Simulation summary

According to transition-state theory on RPBE, a single Mo adatom on Ru(0001) with Bi in a quarter of its top layer (remark: not checked against measurements; the adatom is metastable, as it's lower once it enters or rearranges the surface; the clean slab's structure differs between functionals; the added element's arrangement is assumed; the prefactor is assumed, and may be tenfold off) has an atomic exchange rate per path, adatom with surface atom, at 25 °C of 0.0048 s⁻¹, an atomic exchange rate per path, adatom with surface atom, at 100 °C of 6.6 s⁻¹, an atomic exchange rate per path, adatom with surface atom, at 250 °C of 27000 s⁻¹ and an atomic exchange rate per path, adatom with surface atom, at 400 °C of 2.8e+06 s⁻¹.

At the transition-state theory on RPBE with r2SCAN+rVV10's prefactor level, a single Mo adatom on a pseudomorphic Ag bilayer on Mo(110) (remark: not checked against measurements; a lower site may have been missed; the added element's arrangement is assumed; the prefactor is assumed, and may be tenfold off) shows an atomic exchange rate per path, adatom with surface atom, at 25 °C of 690000 s⁻¹, an atomic exchange rate per path, adatom with surface atom, at 100 °C of 1.4e+07 s⁻¹, an atomic exchange rate per path, adatom with surface atom, at 250 °C of 4.3e+08 s⁻¹ and an atomic exchange rate per path, adatom with surface atom, at 400 °C of 2.9e+09 s⁻¹.

At the transition-state theory on r2SCAN+rVV10 level, a single W adatom on In-substituted Ta(110) (In in 1/4 of the top layer) (remark: not checked against measurements; a lower route may have been missed; the added element's arrangement is assumed; the prefactor is assumed, and may be tenfold off) shows an atomic exchange rate per path, adatom with surface atom, at 25 °C of 6.3e-05 s⁻¹, an atomic exchange rate per path, adatom with surface atom, at 100 °C of 0.14 s⁻¹, an atomic exchange rate per path, adatom with surface atom, at 250 °C of 880 s⁻¹ and an atomic exchange rate per path, adatom with surface atom, at 400 °C of 110000 s⁻¹.

According to transition-state theory on PBEsol with r2SCAN+rVV10's prefactor, a single Ir adatom on Cu(100) under 3% of biaxial compression (remark: not checked against measurements; the prefactor is assumed, and may be tenfold off) has an atomic exchange rate per path, adatom with surface atom, at 25 °C of 0.012 s⁻¹, an atomic exchange rate per path, adatom with surface atom, at 100 °C of 9.6 s⁻¹, an atomic exchange rate per path, adatom with surface atom, at 250 °C of 19000 s⁻¹ and an atomic exchange rate per path, adatom with surface atom, at 400 °C of 1.3e+06 s⁻¹.

According to transition-state theory on RPBE with r2SCAN+rVV10's prefactor, a single Mo atom adsorbed on Ag(100) (remark: the same calculation in r2SCAN+rVV10 missed its lab check on barriers; the prefactor is assumed, and may be tenfold off) has an atomic exchange rate per path, adatom with surface atom, at 25 °C of 190000 s⁻¹, an atomic exchange rate per path, adatom with surface atom, at 100 °C of 5.2e+06 s⁻¹, an atomic exchange rate per path, adatom with surface atom, at 250 °C of 2.3e+08 s⁻¹ and an atomic exchange rate per path, adatom with surface atom, at 400 °C of 1.8e+09 s⁻¹.

According to transition-state theory on RPBE with r2SCAN+rVV10's prefactor, a single Mo adatom on Cu-substituted W(110) (Cu in 1/4 of the top layer) (remark: not checked against measurements; the added element's arrangement is assumed; the prefactor is assumed, and may be tenfold off) has an atomic exchange rate per path, adatom with surface atom, at 25 °C of 6e-05 s⁻¹, an atomic exchange rate per path, adatom with surface atom, at 100 °C of 0.13 s⁻¹, an atomic exchange rate per path, adatom with surface atom, at 250 °C of 800 s⁻¹ and an atomic exchange rate per path, adatom with surface atom, at 400 °C of 100000 s⁻¹.

At the transition-state theory on PBEsol level, a single Rh adatom on a pseudomorphic Cu bilayer on Rh(111) (remark: not checked against measurements; the added element's arrangement is assumed; the prefactor is assumed, and may be tenfold off) shows an atomic exchange rate per path, adatom with surface atom, at 25 °C of 2.7e+08 s⁻¹, an atomic exchange rate per path, adatom with surface atom, at 100 °C of 2.5e+09 s⁻¹, an atomic exchange rate per path, adatom with surface atom, at 250 °C of 3.6e+10 s⁻¹ and an atomic exchange rate per path, adatom with surface atom, at 400 °C of 1.6e+11 s⁻¹.

At the transition-state theory on r2SCAN+rVV10 with RPBE's prefactor level, a single Mo adatom on Co(0001) with Pt in a quarter of its top layer (remark: not checked against measurements; functionals disagree on its spin; the added element's arrangement is assumed; the prefactor is assumed, and may be tenfold off) shows an atomic exchange rate per path, adatom with surface atom, at 25 °C of 1.1e-06 s⁻¹, an atomic exchange rate per path, adatom with surface atom, at 100 °C of 0.0069 s⁻¹, an atomic exchange rate per path, adatom with surface atom, at 250 °C of 150 s⁻¹ and an atomic exchange rate per path, adatom with surface atom, at 400 °C of 36000 s⁻¹.

At the transition-state theory on RPBE with r2SCAN+rVV10's prefactor level, a single Cu atom adsorbed on Al(110) (remark: the same calculation in r2SCAN+rVV10 missed its lab check on barriers; the adatom is metastable, as it's lower once it enters or rearranges the surface; the prefactor is assumed, and may be tenfold off) shows an atomic exchange rate per path, adatom with surface atom, at 25 °C of 110000 s⁻¹, an atomic exchange rate per path, adatom with surface atom, at 100 °C of 3.5e+06 s⁻¹, an atomic exchange rate per path, adatom with surface atom, at 250 °C of 1.9e+08 s⁻¹ and an atomic exchange rate per path, adatom with surface atom, at 400 °C of 1.7e+09 s⁻¹.

At the transition-state theory on RPBE with r2SCAN+rVV10's prefactor level, a single Al atom adsorbed on Au(111) (remark: the same calculation in r2SCAN+rVV10 missed its lab check on barriers; the prefactor is assumed, and may be tenfold off; only a scale, as the barrier is under 3 kT) shows an atomic exchange rate per path, adatom with surface atom, at 25 °C of 5.4e+11 s⁻¹, an atomic exchange rate per path, adatom with surface atom, at 100 °C of 8e+11 s⁻¹, an atomic exchange rate per path, adatom with surface atom, at 250 °C of 1.3e+12 s⁻¹ and an atomic exchange rate per path, adatom with surface atom, at 400 °C of 1.6e+12 s⁻¹.

According to transition-state theory on r2SCAN+rVV10, a single Ir adatom on a pseudomorphic Cu bilayer on Ir(111) (remark: not checked against measurements; the adatom is metastable, as it's lower once it enters or rearranges the surface; it's partly embedded in the top layer; the program warned about an electronic state; the added element's arrangement is assumed; the prefactor is assumed, and may be tenfold off; only a scale, as the barrier is under 3 kT) has an atomic exchange rate per path, adatom with surface atom, at 25 °C of 1.8e+12 s⁻¹, an atomic exchange rate per path, adatom with surface atom, at 100 °C of 2.9e+12 s⁻¹, an atomic exchange rate per path, adatom with surface atom, at 250 °C of 5.4e+12 s⁻¹ and an atomic exchange rate per path, adatom with surface atom, at 400 °C of 8.1e+12 s⁻¹.

At the transition-state theory on r2SCAN+rVV10 with PBEsol's prefactor level, a single Cu adatom on Pd(110) (remark: this method missed its lab check on barriers; the slab's magnetism may be an artefact; the prefactor is assumed, and may be tenfold off) shows an atomic exchange rate per path, adatom with surface atom, at 25 °C of 2200 s⁻¹, an atomic exchange rate per path, adatom with surface atom, at 100 °C of 150000 s⁻¹, an atomic exchange rate per path, adatom with surface atom, at 250 °C of 1.8e+07 s⁻¹ and an atomic exchange rate per path, adatom with surface atom, at 400 °C of 2.5e+08 s⁻¹.

According to transition-state theory on RPBE with r2SCAN+rVV10's prefactor, a single Ru atom adsorbed on Mg(0001) (remark: the same calculation in r2SCAN+rVV10 missed its lab check on barriers; the adatom is metastable, as it's lower once it enters or rearranges the surface; functionals disagree on its spin; the prefactor is assumed, and may be tenfold off; only a scale, as the barrier is under 3 kT) has an atomic exchange rate per path, adatom with surface atom, at 250 °C of 2.8e+11 s⁻¹ and an atomic exchange rate per path, adatom with surface atom, at 400 °C of 4.5e+11 s⁻¹.

According to transition-state theory on PBEsol with r2SCAN+rVV10's prefactor, a single Ru atom adsorbed on Nb(100) (remark: the same calculation in r2SCAN+rVV10 missed its lab check on barriers; the prefactor is assumed, and may be tenfold off) has an atomic exchange rate per path, adatom with surface atom, at 25 °C of 1.7e-16 s⁻¹, an atomic exchange rate per path, adatom with surface atom, at 100 °C of 8.5e-11 s⁻¹, an atomic exchange rate per path, adatom with surface atom, at 250 °C of 0.00026 s⁻¹ and an atomic exchange rate per path, adatom with surface atom, at 400 °C of 1.0 s⁻¹.

According to transition-state theory on PBEsol, Mo/Ti(0001) (single adatom, 1.5% biaxial tensile strain) (remark: not checked against measurements; functionals disagree on its spin; the prefactor is assumed, and may be tenfold off) has an atomic exchange rate per path, adatom with surface atom, at 25 °C of 1.1e+06 s⁻¹, an atomic exchange rate per path, adatom with surface atom, at 100 °C of 1.9e+07 s⁻¹, an atomic exchange rate per path, adatom with surface atom, at 250 °C of 5.1e+08 s⁻¹ and an atomic exchange rate per path, adatom with surface atom, at 400 °C of 3.2e+09 s⁻¹.